Q: What does DFT-r2SCAN give for Ga3PtBa(101) (I4mm, #107) (top layer a half layer of Ba, then Ga and Ga)?
A: The electron work function is 2.41 eV.

Task: estimate the DFT-r2SCAN result for the (01-12) surface of Cr3N2 (R-3c) (ending in Cr over N).
Answer: electron work function 3.78 eV

Q: What does DFT-r2SCAN give for Ag5Sr(10-10) (P6/mmm, #191) (top layer a half layer of Ag, then SrAg)?
A: The electron work function is 3.33 eV.

Task: estimate the DFT-r2SCAN result for Al4ZnBa3(100) (Pmmn, #59) (top layer Al, then Ba3ZnAl2).
Answer: electron work function 2.82 eV

Task: estimate the DFT-r2SCAN result for Ta4Ba3O12(310) (Im-3m, #229) (top layer BaTa2O2, then 4 O).
Answer: electron work function 2.26 eV

Task: estimate the r2SCAN+rVV10 result for Ni2Ba2Ge(0001) (R-3m, #166) (top layer Ba, then Ni).
Answer: electron work function 2.89 eV

Q: What does DFT-r2SCAN give for TaTi4C5(001) (I4/m, #87) (top layer TaTi4C5, then TaTi4C5)?
A: The electron work function is 4.08 eV.

Task: estimate the DFT-r2SCAN result for the (110) surface of Sc2CuAu3 (P4mm) (ending in Sc2CuAu3 over Sc2CuAu3).
Answer: electron work function 4.16 eV

Task: estimate the DFT-r2SCAN result for InPd2Ca5(101) (I4/mcm, #140) (top layer a half layer of Ca, then Ca and Pd).
Answer: electron work function 2.66 eV

Q: What does r2SCAN+rVV10 give for the (110) surface of Ag3TiSe4 (P-43m) (ending in 2 Ag over Se)?
A: The electron work function is 4.12 eV.

Task: estimate the DFT-r2SCAN result for AlBa3O5(001) (I4/mcm, #140) (top layer 2 O, then BaAl).
Answer: electron work function 6.01 eV

Task: estimate the DFT-r2SCAN result for orthorhombic TiGdO3(010) (top layer O, then Ti).
Answer: electron work function 2.76 eV

Q: What does DFT-r2SCAN give for SnCoMn2(112) (Imm2, #44) (top layer SnCoMn2, then SnCoMn2)?
A: The electron work function is 4.41 eV.

Task: estimate the DFT-r2SCAN result for the (010) surface of Pd3Bi (Pmma) (ending in PdBi over 2 Pd).
Answer: electron work function 4.16 eV

Q: What does DFT-r2SCAN give for Ga2NiLa(001) (Cmmm, #65) (top layer La2Ga, then Ni2Ga3)?
A: The electron work function is 2.58 eV.

Q: What does DFT-r2SCAN give for Ni20Y6P13(10-10) (P-6, #174) (top layer a half layer of Y, then P)?
A: The electron work function is 3.82 eV.

Task: estimate the DFT-r2SCAN result for VNb3Se6(10-11) (P6322, #182) (top layer Se, then Nb, Se, Se, Nb, Se, Se, Nb, Se and V).
Answer: electron work function 4.79 eV

Q: What does DFT-r2SCAN give for the (011) surface of Sc4ZrN5 (Immm) (ending in half a plane of Sc over N, Sc, N, Sc, N and Sc)?
A: The electron work function is 1.67 eV.

Q: What does DFT-r2SCAN give for Mn12Sm2P7(10-10) (P-6, #174) (top layer Mn, then P and Sm)?
A: The electron work function is 3.38 eV.

Q: What does DFT-r2SCAN give for Cr4CoNiS8(100) (F-43m, #216) (top layer Ni, then Cr2S4)?
A: The electron work function is 5.37 eV.

Q: What does DFT-r2SCAN give for ZnZr5Sb3(10-11) (P63/mcm, #193) (top layer a half layer of Zn, then Zr)?
A: The electron work function is 3.65 eV.

Q: What does DFT-r2SCAN give for Al4Pt13Y6(211) (Im-3m, #229) (top layer Pt, then Y, a half layer of Al and Y2Pt2)?
A: The electron work function is 3.70 eV.

Q: What does DFT-r2SCAN give for the (100) surface of Sc8RhPd2 (C2/m) (ending in Sc over Pd, Sc and Sc)?
A: The electron work function is 3.50 eV.

Task: estimate the DFT-r2SCAN result for GaZnScY(111) (F-43m, #216) (top layer a half layer of Zn, then Y).
Answer: electron work function 3.53 eV